First-principles data

K2Li3MnO4 (I41/acd) by r²SCANh → theoretical band gap 2.6 eV
Ti3Ga2B4 (P-3m1) by DFT-r2SCAN → density 5.29 g/cm³, cohesive energy 5.74 eV/atom, states at Fermi level 0.491 per eV per atom